First-principles data

* o-HfO2(100)/a-SiO2 heterostructure, Si atom (bonded to 4 O at 1.60 to 1.65 Å; 3.1 Å from the defect's centre; 1.7 Å into the amorphous SiO2 from the interface) at interstitial H (charge -1; 1.1 Å into the orthorhombic HfO2 from the interface) in a stack: PBEsol ΔSCF on HSE06 geometries (remark: atoms' shifts narrowly missed their lab check; one small model of the interface; the frozen core made Si's shifts 12% too large in test molecules) E_B − ⟨E_B⟩ for Si 2p (average taken inside the amorphous SiO2 without the defect) -1.05 eV, Si 2p core-level shift in the initial-state approximation, relative to the average for atoms inside the amorphous SiO2 in the absence of the defect -0.59 eV, core-hole relaxation contribution to the Si 2p chemical shift vs. the defect-free a-SiO2 interior average -0.46 eV
* SiO2/Si(110), Si atom (bonded to 1 O at 1.65 Å and 3 Si at 2.33 to 2.38 Å; bonded to the added O; 0.8 Å into the Si from the interface) at interstitial O (charge 0; 0.7 Å into the Si from the interface) in a stack: HSE06 ΔSCF (remark: atoms' shifts narrowly missed their lab check; one small model of the interface; the frozen core made Si's shifts 12% too large in test molecules) binding-energy shift of the Si 2p photoemission line from its mean position in the defect-free Si interior 0.55 eV
* nitrided SiO2 film on the polar 4H-SiC surfaces, Si atom (bonded to 4 O at 1.57 to 1.79 Å; 2.8 Å from the defect's centre; 5.0 Å into the amorphous SiO2 from the interface at the C face (000-1) of 4H-SiC) at an O vacancy (charge +2; 2.3 Å into the amorphous SiO2 from the interface at the C face (000-1) of 4H-SiC) in a stack: HSE06 ΔSCF (remark: atoms' shifts narrowly missed their lab check; one small model of the interface; the frozen core made Si's shifts 12% too large in test molecules; not converged with the cell's size) Si 2p core-level shift relative to the same atom in the defect-free structure 2.04 eV